DFT results

At the ωB97X-D3(BJ) level, the gas-phase insertion MoH2(EtCp)2 + SiH2 → MoH(EtCp)2(SiH3) shows a Mo-H distance (reacting bond in the first reactant) of 1.67 Å, a Mo-H Mayer bond order (reacting bond in the first reactant) of 0.84 and a Hirshfeld charge on the Mo in the first reactant of 0.35 e. According to ωB97X-D3(BJ), the gas-phase ligand exchange MoO2(acac)2 + SiH(CH3)3 → MoH(O)2(acac) + Si(CH3)3(OC(CH3)(CHC(CH3)(O))) (acac: acetylacetonate) has a Mo-H distance (new bond in the first product) of 1.70 Å, a Mo-H Mayer bond order (new bond in the first product) of 0.92, a Hirshfeld charge on the Mo in the first product of 0.86 e, a Si-O distance (new bond in the second product) of 1.68 Å, a Si-O Mayer bond order (new bond in the second product) of 1.01 and a Hirshfeld charge on the Si in the second product of 0.45 e.